Simulation summary

crystal; case; functional; remark; result
low-cristobalite SiO2(101) (single-silanol coverage: 4.9 nm⁻²); band of the antisymmetric C-H stretch of CH3 bonded to C (12 modes per cell) at the reacting site after the step O-H* + Hf(OiPr)4 → O-Hf(OiPr)3* + iPrOH, 1.6 nm² supercell; rev-vdW-DF2; the product may have lower forms; d_avg of the bonds involved in the stretching mode 1.102 Å
partially F-substituted Si(100)-(2×1):Br (one Br per dimer atom, 1.7 Br nm⁻² exchanged for F); reaction Br(surface) + HF(g) → F(surface) + HBr(g), surface unit cell of 1.18 nm²; r²SCAN+rVV10; this method missed its lab check on metals; "mean differential reaction energy over the range from zero to this coverage -0.17 eV; coverage-averaged reaction energy, 0.8 nm⁻² → this coverage -0.17 eV"